{"formula": "otherwise clean Ge(001)-(2×1) surface", "case": "reaction NH2* → NH* + H* (decomposition of an adsorbed fragment; the group's H moves to a surface Ge atom that is two bonds from its site, and its N atom bonds to a surface Ge atom that is bonded to its site) at neighbouring atoms of two dimers in one row (Ge-NH2 and Ge-H), 2.56 nm² surface cell", "xc": "r2SCAN+rVV10", "remark": "a state with two lone dangling bonds may have a lower, spin-polarized form; its electronic state is in doubt", "change in zero-point energy on reaction [eV]": -0.09}